DFT results

Si in Fd-3m, interstitial Zr at the 90° Shockley partial, Burgers vector 1/6⟨112⟩, line along ⟨110⟩, glide plane (111), core structure: glide set, with the double-period reconstruction, one defect per 15.4 Å of line by r²SCAN → distance from Zr to its nearest atom (at the core, charge +1) 2.57 Å, Löwdin charge of Zr (at the core, charge +1) 0.31 e, Hirshfeld moment of Zr (at the core, charge +1) 0.35 μB, distance of its best site from the core's centre (charge +1) 1.8 Å, excess Voronoi volume of its best site in the clean core (charge +1) 3.1 %